Calculated properties

Compound, Space group, Case, Method, Remark, Result
Al2 As2 Ga3 Sb3, Cm, "neutral vacancy on the arsenic sublattice, 30-atom simulation cell, with respect to the elemental phases", DFT-PBE, doubtful: it includes the strain energy of another functional's geometry, formation energy 2.53 eV
Bi1 I6 Sb1, R3, -, MACE-MPA-0+D3(BJ) (machine-learned potential), -, lowest ω_opt(Γ) (< 0 if imaginary) 35.30 cm-1